Task: estimate the r2SCAN result for a hydroxyl's H at interstitial H (charge +1) in a-InGaZnO (In:Ga:Zn = 1:3:2) (remark: such values missed their lab check, which had only other elements; a learned potential made the glass).
Answer: magnitude of the ²H NQCC C_Q, 21-site average 0.244 MHz, magnitude of the ²H NQCC C_Q, lowest of 21 sites 0.163 MHz, largest ²H NMR quadrupolar coupling magnitude C_Q in a set of 21 sites 0.297 MHz, 1σ scatter of absolute ²H C_Q values over 21 sites 0.043 MHz, absolute ²H quadrupole coupling constant C_Q, averaged over the 4 sites where the attached O is coordinated by 1 In and 1 Ga 0.224 MHz and size of the quadrupole coupling C_Q of ²H (mean over the 3 sites where its O is bonded to 1 In, 1 Ga and 1 Zn) 0.261 MHz

Task: estimate the LAK on r2SCAN geometries result for an H on metal at an O vacancy holding one H (charge -1; with two electrons trapped on metals) in am-InGaZnO4 (remark: such values missed their lab check, which had only other elements; a learned potential made the glass; some sites may ionize in a larger cell; some sites aren't minima in HSE06; some sites include a lasting rearrangement of the glass; most sites are probably less stable than at charge +1).
Answer: size of the quadrupole coupling C_Q of ²H (mean over the 7 sites where it's bonded to 2 In) 0.065 MHz, size of the quadrupole coupling C_Q of ²H (mean over the 6 sites where it's bonded to 1 In and 1 Ga) 0.076 MHz, size of the quadrupole coupling C_Q of ²H (mean over the 9 sites where it's bonded to 1 In and 1 Zn) 0.060 MHz and size of the quadrupole coupling C_Q of ²H (mean over the 4 sites where it's bonded to 2 Zn) 0.062 MHz

Q: What does HSE06 on r2SCAN geometries give for a hydroxyl's H at interstitial H (charge -1; with two electrons trapped on metals) in a-InGaZnO (In:Ga:Zn = 1:1:2) (remark: such values missed their lab check, which had only other elements; a learned potential made the glass; some sites may ionize in a larger cell; some sites aren't minima in HSE06; most sites include a lasting rearrangement of the glass; most sites are probably less stable than at charge +1)?
A: The magnitude of the ²H NQCC C_Q, 21-site average is 0.248 MHz, the magnitude of the ²H NQCC C_Q, lowest of 21 sites is 0.128 MHz, the largest ²H NMR quadrupolar coupling magnitude C_Q in a set of 21 sites is 0.305 MHz, the 1σ scatter of absolute ²H C_Q values over 21 sites is 0.050 MHz, the size of the quadrupole coupling C_Q of ²H (mean over the 4 sites where its O is bonded to 1 In, 1 Ga and 1 Zn) is 0.216 MHz and the absolute ²H quadrupole coupling constant C_Q, averaged over the 9 sites where the attached O is coordinated by 1 In and 2 Zn is 0.253 MHz.

Task: estimate the HSE06 on r2SCAN geometries result for a hydroxyl's H at an O vacancy holding two H (charge +2) in a-InGaZnO (In:Ga:Zn = 4:1:1) (remark: such values missed their lab check, which had only other elements; a learned potential made the glass; some sites include a lasting rearrangement of the glass).
Answer: magnitude of the ²H NQCC C_Q, 4-site average 0.217 MHz, magnitude of the ²H NQCC C_Q, lowest of 4 sites 0.165 MHz, largest ²H NMR quadrupolar coupling magnitude C_Q in a set of 4 sites 0.284 MHz and 1σ scatter of absolute ²H C_Q values over 4 sites 0.055 MHz

Task: estimate the r2SCAN result for an H on metal at interstitial H (charge -1) in a-InGaZnO (In:Ga:Zn = 3:1:1) (remark: such values missed their lab check, which had only other elements; a learned potential made the glass; most sites include a lasting rearrangement of the glass; most sites probably have a lower form).
Answer: magnitude of the ²H NQCC C_Q, 16-site average 0.054 MHz, magnitude of the ²H NQCC C_Q, lowest of 16 sites 0.033 MHz, largest ²H NMR quadrupolar coupling magnitude C_Q in a set of 16 sites 0.103 MHz, 1σ scatter of absolute ²H C_Q values over 16 sites 0.019 MHz, size of the quadrupole coupling C_Q of ²H (mean over the 7 sites where it's bonded to 2 In) 0.046 MHz and size of the quadrupole coupling C_Q of ²H (mean over the 3 sites where it's bonded to 1 In and 1 Ga) 0.073 MHz